Computed values

Task: estimate the DFT-HSE06 result for Mg on Cu's site in Cu2CdSnSe2S2 (Fmm2).
Answer: (+/0) donor level above the valence band 0.86 eV and (+/0) donor level below the conduction band 0.00 eV

Q: What does r2SCAN with HSE06 band edges give for iridium substituting for germanium in zinc blende GeSi?
A: The PL FWHM (300 K, hole capture, initial charge -1) is 0.25 eV.

Measurements on Ta2O5 (phase not stated) find an electron affinity of 3.3 eV.
Q: What does DFT-r2SCAN give for a (211) slab of Ta₂O₅ (tantalum pentoxide) (#51) (a half-occupied layer of O termination above a half-occupied layer of O, a half-occupied layer of O and O, from the bulk band edges)?
A: The E_vac − E_CBM is 6.13 eV.

Q: What does r2SCAN with HSE06 band edges give for interstitial Zr in RbZr2(PO4)3 (R-3c) (remark: further charges may be stable)?
A: The emission FWHM at 300 K for electron capture in charge state +4 is 0.71 eV.

Task: estimate the DFT-HSE06 result for fluorine substituting for nitrogen next to carbon substituting for gallium in GaN (gallium nitride) (remark: the host may rearrange around C_Ga–F_N(-1); at or just beyond a band edge in HSE06).
Answer: (0/−) acceptor level above the valence band 3.23 eV and (0/−) acceptor level below the conduction band -0.03 eV

Task: estimate the DFT-r2SCAN result for the PrMn₂Si₂ (001) surface (#139) (a half-occupied layer of Pr termination above Si).
Answer: direction-averaged surface stress (tensile positive) 1.2 N/m

Q: What does DFT-r2SCAN give for the BiCuW₂O₈ (001) surface (#2) (a half-occupied layer of Bi termination above O)?
A: The surface relaxation Δz of the outer Bi atoms (relative to the slab center, outward positive) is -0.34 Å.

Q: What does r2SCAN+rVV10 give for the GeVTe₆ (201̄) surface (#12) (Te termination above Te and Te)?
A: The site-projected magnetic moment of the outermost V atoms is 1.41 μ_B.

Task: estimate the DFT-r2SCAN result for a neutral zinc vacancy defect in Ba₂ZnO₃ (#15) (under zinc-rich conditions).
Answer: total magnetic moment change ΔM 0.0 μ_B

Task: estimate the DFT-r2SCAN result for Laᵢ migration in ZnS (zinc sulfide) (#216) (zinc-blende, triply positive).
Answer: migration barrier for 3D percolation 0.90 eV

Q: What does DFT-r2SCAN give for migration of the Re_Ni–Vac_Ni pair in Ni (nickel)?
A: The migration barrier for 3D percolation is 1.75 eV, the maximum saddle-point energy of jumps in which the solute moves is 1.75 eV, the activation energy of the diffusion coefficient is 3.16 eV, the energy of vacancy formation is 1.52 eV and the solute-vacancy binding energy (positive = attractive) is 0.11 eV.

Task: estimate the DFT-r2SCAN result for a dilute Sb impurity in orthorhombic Ag₃Sn (remark: it replaces Sn).
Answer: enthalpy of dissolution per solute atom at saturation 0.14 eV and solute misfit volume 2.5 Å³ per solute atom

Q: What does r2SCAN with HSE06 band edges give for Ni on Cu's site in AgCu2PSe4 (I-42m)?
A: The emission FWHM at 300 K for electron capture in charge state +1 is 0.20 eV.

Q: What does DFT-r2SCAN give for the (100) surface of TiCoNiIr (Pmmm) (ending in CoIr over TiNi)?
A: The workfunction is 4.74 eV.

Q: What does r2SCAN with HSE06 band edges give for vanadium substituting for hafnium in BaHfN₂ (#129)?
A: The ZPL energy for hole capture by the 0 charge state is 1.38 eV, the Franck–Condon shift for hole capture at charge 0 is 0.47 eV, the average phonon energy ⟨ħω⟩ for hole trapping at a defect of charge 0 is 71 meV, the Huang–Rhys factor (lower bound) for hole capture in the 0 charge state is 6.6, the classical barrier for nonradiative hole capture in charge state 0 is 0.44 eV and the PL peak position for radiative hole capture by the 0 charge state is 0.91 eV.

Q: What does DFT-r2SCAN give for the Sc₂MoO₆ (101) surface (#136) (ScO termination above O)?
A: The direction-averaged surface stress (tensile positive) is -1.7 N/m.

Task: estimate the r2SCAN+rVV10 result for CoTiTe₄ (#10).
Answer: average volume per atom 25.4 Å^3/atom

Q: What does DFT-r2SCAN give for a dilute Ag impurity in L21 Co₂FeAl (remark: it replaces Co)?
A: The enthalpy of dissolution per solute atom at saturation is 1.02 eV and the solute misfit volume is 10.8 Å³ per solute atom.

Q: What does DFT-r2SCAN give for the Ba₅Al₅Sn (0001) surface (#187) (Ba termination above BaAl)?
A: The workfunction is 2.21 eV.

Q: What does DFT-r2SCAN give for a random substitutional alloy of LaSc₀.₃₇₅In₀.₆₂₅O₃ (#62)?
A: The average In–O nearest-neighbor distance is 2.17 Å and the average Sc–O nearest-neighbor distance is 2.11 Å.

Q: What does DFT-r2SCAN give for yttrium substituting for titanium next to niobium substituting for titanium in anatase (titanium dioxide) (remark: the host may rearrange around Nb_Ti–Y_Ti(+2); the host may rearrange around Y_Ti(+1))?
A: The E_bind for Nb_Ti• + Y_Ti• → (Nb_Ti–Y_Ti)•• (positive if bound) is -0.05 eV.

Task: estimate the r2SCAN with HSE06 band edges result for a vanadium-on-gallium antisite in GaVO₄ (gallium vanadate) (#63).
Answer: number of unpaired electrons per defect of charge +2 0.00, number of unpaired electrons per defect of charge +1 1, number of unpaired electrons per defect of charge 0 2 and number of unpaired electrons per defect of charge -1 3

Task: estimate the DFT-r2SCAN result for the (0001) surface of Mg5Pd2 (P63/mmc) (ending in half a plane of Mg over 3 Mg).
Answer: surface relaxation Δz of the outer Mg atoms (relative to the slab center, outward positive) -0.12 Å

Q: What does PBE0 give for nitrogen substituting for oxygen next to hafnium substituting for silicon in alpha-quartz silica (remark: Hf_Si–N_O(+3) may not be converged)?
A: The (3+/2+) triple donor level above the valence band is 0.63 eV.